formula  symmetry  case  method  single-crystal elastic constant C33 [GPa]  single-crystal elastic constant C44 [GPa]  isotropic Poisson ratio (VRH)  polycrystalline longitudinal sound velocity [km s⁻¹]  vt (polycrystal) [km s⁻¹]  elastic Debye temperature θD [K]  lab value
AlB2-type HfB2  #191  at 10 GPa  DFT (LDA)  555.4  319.5  0.152  7.637  4.892  762.5  HfB2 (AlB2 type, P6/mmm) at ambient pressure: Poisson's ratio = 0.12; HfB2 (P6/mmm) at ambient pressure: Debye temperature = 499 K (calorimetric, low-temperature heat capacity)